First-principles data

amorphous InGaZnO4 of low density (4.75 g/cm³), O atom (bonded to 1 In and 2 Ga at 1.81 to 2.21 Å), defect-free, quenched sample 1
functional: r²SCAN with semicore states
remark: such values missed their lab check; a learned potential made the glass
C_Q (e²qQ/h) of ¹⁷O: 5.10 MHz